[PBEsol] tetragonal Mg6ZnO7 (space group I4/mmm, #139), (110) plane strained biaxially by +2.4%, remaining dimensions unchanged: total energy per atom referenced to zero strain = 11.56 meV/atom, average in-plane stress (tensile positive) = 8.067 GPa
[N12] trigonal InAl3SbAs3 (space group P3m1, #156), -1.5% (10-10) biaxial strain: total energy per atom referenced to zero strain = 4.606 meV/atom, average in-plane stress (tensile positive) = -1.996 GPa
[PBEsol] tetragonal NaBaSF (space group P4/nmm, #129), +1.2% axial strain in the [001] direction: total energy per atom referenced to zero strain = 0.426 meV/atom, uniaxial tensile stress (negative in compression) = 0.526 GPa
[PET-OMat-S (machine-learned potential)] OsGa3 (space group P42/mnm), +1.2% biaxial strain in the (001) plane: total energy per atom referenced to zero strain = 3.079 meV/atom, average in-plane stress (tensile positive) = 2.201 GPa
[PET-OMat-S (machine-learned potential)] GaAlN2 (space group R3m), -1% uniaxial strain along [11-20]: total energy per atom referenced to zero strain = 1.003 meV/atom, uniaxial tensile stress (negative in compression) = -2.971 GPa
[r2SCAN] wurtzite CdSe, (11-20) plane strained biaxially by -1.5%, remaining dimensions unchanged: total energy per atom referenced to zero strain = 5.476 meV/atom, average in-plane stress (tensile positive) = -1.821 GPa
[PBEsol] Sc2InAlN4 (space group P2/m), +3.6% uniaxial strain along [100]: total energy per atom referenced to zero strain = 12.91 meV/atom, uniaxial tensile stress (negative in compression) = 10.15 GPa
[r2SCAN] tetragonal MnCoZn4 (space group P4/mmm, #123), -2% axial strain in the [100] direction (remark: doubtful): total energy per atom referenced to zero strain = 1.058 meV/atom, uniaxial tensile stress (negative in compression) = -1.082 GPa
[rev-vdW-DF2] trigonal SiP (space group P-3m1, #164), +0.5% (0001) biaxial strain: total energy per atom referenced to zero strain = 0.583 meV/atom, average in-plane stress (tensile positive) = 0.916 GPa
[MACE-MPA-0+D3(BJ) (machine-learned potential)] tetragonal AgMn2InTe4 (space group I-42m, #121), -0.75% (001) biaxial strain: total energy per atom referenced to zero strain = 0.372 meV/atom, average in-plane stress (tensile positive) = -0.255 GPa
[HSE06] orthorhombic TaW3Mo4 (space group Pmmm, #47), -0.75% (100) biaxial strain (remark: doubtful): total energy per atom referenced to zero strain = 3.325 meV/atom
[PET-MAD-S 1.6 (machine-learned potential)] cubic ZnTe (space group F-43m, #216), -0.8% axial strain in the [111] direction: total energy per atom referenced to zero strain = 0.405 meV/atom, uniaxial tensile stress (negative in compression) = -0.600 GPa
[SevenNet-l3i5 (machine-learned potential)] tau-MnAl, -2.4% (110) biaxial strain: total energy per atom referenced to zero strain = 8.999 meV/atom, average in-plane stress (tensile positive) = -4.705 GPa
[r2SCAN] trigonal Y2O2Se (space group P-3m1, #164), +3.6% (0001) biaxial strain: total energy per atom referenced to zero strain = 28.09 meV/atom, average in-plane stress (tensile positive) = 6.856 GPa
[LDA] trigonal MgCa2F6 (space group P-31m, #162), -1.5% axial strain in the [0001] direction: total energy per atom referenced to zero strain = 0.674 meV/atom, uniaxial tensile stress (negative in compression) = -0.761 GPa
[PBEsol] rhombohedral GaAlB2N4 (space group R3m, #160), (0001) plane strained biaxially by +2%, remaining dimensions unchanged: total energy per atom referenced to zero strain = 11.15 meV/atom, average in-plane stress (tensile positive) = 10.78 GPa
[PET-MAD-S 1.6 (machine-learned potential)] diamond cubic Sn, (111) plane strained biaxially by +2%, remaining dimensions unchanged: total energy per atom referenced to zero strain = 7.945 meV/atom, average in-plane stress (tensile positive) = 1.705 GPa
[SevenNet-l3i5 (machine-learned potential)] NbRh (space group P4/mmm), +0.8% biaxial strain in the (100) plane: total energy per atom referenced to zero strain = 1.349 meV/atom, average in-plane stress (tensile positive) = 1.699 GPa
[GFN1-xTB (tight binding)] rhombohedral C (space group R-3m, #166), +1.2% axial strain in the [0001] direction: total energy per atom referenced to zero strain = 0.101 meV/atom, uniaxial tensile stress (negative in compression) = 0.302 GPa
[r2SCAN+D3(BJ)-ATM] wurtz-kesterite Ag2ZnSiS4, +1.5% (010) biaxial strain: total energy per atom referenced to zero strain = 2.729 meV/atom, average in-plane stress (tensile positive) = 1.425 GPa
[r2SCAN] triclinic Ag2HgBr2I2 (space group P1, #1), (010) plane strained biaxially by +1.5%, remaining dimensions unchanged: total energy per atom referenced to zero strain = 1.520 meV/atom, average in-plane stress (tensile positive) = 0.443 GPa
[PET-OMAD-S (machine-learned potential)] tetragonal Ga2CS (space group I-42d, #122), -2.4% (100) biaxial strain: total energy per atom referenced to zero strain = 10.79 meV/atom, average in-plane stress (tensile positive) = -4.662 GPa
[r2SCAN] orthorhombic Ba2Ta2O7 (space group Imma, #74), under +3.6% shear between [001] and [010]: total energy per atom referenced to zero strain = 6.026 meV/atom, shear stress σs = 3.616 GPa
[r2SCAN] trigonal MgZn2N2 (space group P-3m1, #164), -1% (0001) biaxial strain: total energy per atom referenced to zero strain = 2.208 meV/atom, average in-plane stress (tensile positive) = -3.130 GPa
[PBEsol] tetragonal SnSi7 (space group P-4m2, #115), (001) plane strained biaxially by +2.4%, remaining dimensions unchanged: total energy per atom referenced to zero strain = 14.41 meV/atom, average in-plane stress (tensile positive) = 4.238 GPa
[PBEsol] tetragonal Mg3BN3 (space group P4/mmm, #123), under +3.6% shear between [110] and [001]: total energy per atom referenced to zero strain = 0.942 meV/atom, shear stress σs = 0.822 GPa
[SevenNet-l3i5 (machine-learned potential)] rhombohedral MgZnSe2 (space group R-3m, #166), (10-10) plane strained biaxially by -3.6%, remaining dimensions unchanged: total energy per atom referenced to zero strain = 27.74 meV/atom, average in-plane stress (tensile positive) = -6.670 GPa
[PBEsol] cotunnite HfO2 (space group Pnma, #62), -2.4% (001) biaxial strain: total energy per atom referenced to zero strain = 16.83 meV/atom, average in-plane stress (tensile positive) = -11.93 GPa
[PET-MAD-S 1.6 (machine-learned potential)] trigonal Be3Zn3S5Se (space group P3m1, #156), -2% (0001) biaxial strain: total energy per atom referenced to zero strain = 7.741 meV/atom, average in-plane stress (tensile positive) = -3.651 GPa
[r2SCAN] thortveitite-type In2Si2O7, uniaxial ε_[010] = -2.4%, ε⊥ = 0: total energy per atom referenced to zero strain = 5.188 meV/atom, uniaxial tensile stress (negative in compression) = -5.819 GPa
[SevenNet-l3i5 (machine-learned potential)] orthorhombic V5Pd (space group Cmmm, #65), -1.5% axial strain in the [001] direction: total energy per atom referenced to zero strain = 1.132 meV/atom, uniaxial tensile stress (negative in compression) = -1.782 GPa
[PET-MAD-S 1.6 (machine-learned potential)] orthorhombic Ba2Zn4Bi3P (space group C222, #21), +1.5% (001) biaxial strain (remark: doubtful: it relaxed to a cell whose proportions differ from the given one's by over 8%): total energy per atom referenced to zero strain = 2.010 meV/atom, average in-plane stress (tensile positive) = 0.748 GPa